First-principles data

* Mg$_3$CdTe$_4$ [No. 215], Sn dopant on a Te site, ordered alloy: r²SCAN+rVV10 net atomic charge of Sn from Bader analysis, defect charge state +4 0.72 e, net atomic charge of Sn from Bader analysis, defect charge state +2 0.29 e, net atomic charge of Sn from Bader analysis, defect charge state 0 -1.02 e, net atomic charge of Sn from Bader analysis, defect charge state -1 -1.45 e, net atomic charge of Sn from Bader analysis, defect charge state -2 -1.82 e
* GaN(000$\bar{1}$) with adsorbed H, neutral Sn atom on Ga's site, H adatoms at 0.75 per surface atom, 1.05 nm² cell: r²SCAN+rVV10 (remark: the polar slab has an unscreened field) Bader charge of Sn in the first subsurface layer 1.95 e, Bader charge of Sn in layer 4 2.00 e, Bader charge of the Sn atom in the sixth atomic layer 1.99 e
* clean (110) face of GaSb, neutral Sn atom on Ga's site, 1.58 nm² surface cell: r²SCAN+rVV10 Sn Bader charge, top atomic layer 0.28 e, Bader charge of Sn in the first subsurface layer 0.34 e, Sn Bader charge, third atomic layer 0.35 e, Bader charge of Sn in layer 4 0.36 e, Bader charge of the Sn atom in the sixth atomic layer 0.36 e
* MgZn$_7$Se$_8$ [No. 216], Sn dopant on a Se site, ordered alloy, 16e Wyckoff site, 4-fold Zn coordination, average bond length 2.47 Å: DFT (r2SCAN) net atomic charge of Sn from Bader analysis, defect charge state +4 0.89 e, net atomic charge of Sn from Bader analysis, defect charge state 0 -0.11 e, net atomic charge of Sn from Bader analysis, defect charge state -2 -0.28 e